Task: estimate the MS0 result for Cs2AcYTe4 in Imm2 (remark: doubtful: it includes the strain energy of another functional's geometry).
Answer: energy of mixing from CsAcTe2 and CsYTe2 in the P63/mmc structure 12.69 meV/atom